Calculated properties

According to DD-RSH-CAM, a titanium substitutional on silicon in β-silicon nitride (remark: less sure for a partly filled d or f shell; this method missed its lab check) has a (0/−1) level relative to the valence band maximum of 3.99 eV and a (0/−1) level's depth below the conduction band minimum of 2.89 eV. According to DD-RSH-CAM, interstitial Mn in alpha-Al2O3 (R-3c) (remark: a lower state may be missing; less sure for a partly filled d or f shell; the host's gap may be too wide; this method missed its lab check) has a (+1/−1) level relative to the valence band maximum of 8.82 eV, a (+1/−1) level's depth below the conduction band minimum of 1.16 eV, a (−1/−2) level relative to the valence band maximum of 9.19 eV and a (−1/−2) level's depth below the conduction band minimum of 0.79 eV. According to hybrid DFT (HSE06), a rhodium substitutional on gallium in GaN (gallium nitride) (net magnetization 0 μB (q = +2), 1 μB (q = +1)) has a (+2/+1) level relative to the valence band maximum of 0.87 eV and a (+2/+1) level's depth below the conduction band minimum of 2.34 eV. At the hybrid DFT (HSE06) level, a nitrogen substitutional on carbon adjacent to an oxygen interstitial defect in 4H-silicon carbide (P63mc) (charge-state-specific ground-state geometry) (remark: its two charges lie on unlike sites or axes; not checked against measurements) shows a (+1/−1) level relative to the valence band maximum of 1.89 eV, a pressure coefficient of the energy separation from the VBM up to the (+1/-1) level of 1 meV/GPa and a pressure coefficient of the energy separation from the (+1/-1) level up to the CBM of 1 meV/GPa. According to r2SCAN+rVV10, the in-layer Pt interstitial defect in free-standing ML 2H-WSe2 (remark: the same atoms are lower as another defect; such values missed their lab check) has a (+1/0) level relative to the valence band maximum of 0.02 eV, a (+1/0) level's depth below the conduction band minimum of 1.68 eV, a (+1/0) transition level referenced to vacuum of -5.32 eV, a (0/−1) level relative to the valence band maximum of 1.57 eV, a (0/−1) level's depth below the conduction band minimum of 0.13 eV and a (0/-1) transition level referenced to vacuum of -3.77 eV. At the hybrid DFT (HSE06) level, Pt on Zr's site in ZrO2 (P42/nmc) (remark: spin-orbit coupling matters here, and is left out; less sure for a partly filled d or f shell; a charge may not be stable; the host's gap may be too narrow) shows a (+5/+4) level relative to the valence band maximum of 0.67 eV, a (+5/+4) level's depth below the conduction band minimum of 5.07 eV, a (+4/+3) level relative to the valence band maximum of 0.71 eV and a (+4/+3) level's depth below the conduction band minimum of 5.03 eV. At the DD-RSH-CAM + a hydrogenic model with r2SCAN's band mass level, a sulfur substitutional on arsenic in InAs (indium arsenide) (remark: spin-orbit coupling matters here, and is left out; this method missed its lab check) shows a (+1/0) level relative to the valence band maximum of 0.53 eV and a (+1/0) level's depth below the conduction band minimum of 0.00 eV. At the DD-RSH-CAM level, Zn on Li's site in ferroelectric LiNbO3 (R3c) (remark: this method missed its lab check) shows a (+1/0) level relative to the valence band maximum of 5.27 eV and a (+1/0) level's depth below the conduction band minimum of 1.02 eV. At the G0W0@r2SCAN + r2SCAN relaxation energies level, a titanium substitutional on gallium in Al7GaN8 (Cm) (ordered alloy) (remark: less sure for a partly filled d or f shell; the host's gap may be too narrow; not converged with the cell's size; not checked against measurements) shows a (+1/0) level relative to the valence band maximum of 4.00 eV. At the HSE06 on r2SCAN geometries level, Cd_i in amorphous Al2O3 (averaged over cells with only the lowest-energy site of each counted) (remark: not checked against measurements; a learned potential made the glass) shows a (+2/0) level relative to the valence band maximum of 3.49 eV. According to hybrid DFT (HSE06), an indium substitutional on silicon in Si2CN4 (silicon carbodiimide nitride) (Aea2) (remark: the carriers may be the host's own; a charge may not be stable; the host's gap may be too narrow; not checked against measurements) has a (−1/−3) level relative to the valence band maximum of 5.29 eV and a (−1/−3) level's depth below the conduction band minimum of 0.52 eV. At the rev-vdW-DF2 level, free-standing 2H-MoTe2 monolayer with Sn at the Te site (remark: such values missed their lab check) shows a (+1/0) level relative to the valence band maximum of -0.01 eV, a (+1/0) level's depth below the conduction band minimum of 1.12 eV, a (+1/0) transition level referenced to vacuum of -5.09 eV, a (0/−1) level relative to the valence band maximum of 0.76 eV, a (0/−1) level's depth below the conduction band minimum of 0.35 eV and a (0/-1) transition level referenced to vacuum of -4.32 eV. According to DD-RSH-CAM, interstitial Cr in zinc-blende GaAs (F-43m) (remark: a lower state may be missing; spin-orbit coupling matters here, and is left out; less sure for a partly filled d or f shell; a charge may not be stable; this method missed its lab check) has a (+2/+1) level relative to the valence band maximum of 0.10 eV and a (+2/+1) level's depth below the conduction band minimum of 1.47 eV. At the DD-RSH-CAM + a hydrogenic model with r2SCAN's band mass level, Cd on In's site in zinc-blende InP (F-43m) (remark: this method missed its lab check) shows a (0/−1) level relative to the valence band maximum of 0.04 eV and a (0/−1) level's depth below the conduction band minimum of 1.41 eV. As measured, InP (F-43m) has a defect level above the valence band of 0.057 eV (for Cd, acceptor). According to rev-vdW-DF2, free-standing 2H-MoS2 monolayer with Y at the Mo site (remark: such values missed their lab check) has a (−1/−2) level relative to the valence band maximum of 1.83 eV, a (−1/−2) level's depth below the conduction band minimum of -0.10 eV and a (-1/-2) transition level referenced to vacuum of -4.33 eV. According to PBEsol on r2SCAN geometries, Ni_i in amorphous Al2O3 (averaged over cells with only the lowest-energy site of each counted) (remark: not checked against measurements; a learned potential made the glass; this method may prefer other sites; charge or spin leaves the guest in some cells; inside a band) has a (+3/+2) level relative to the valence band maximum of -0.43 eV.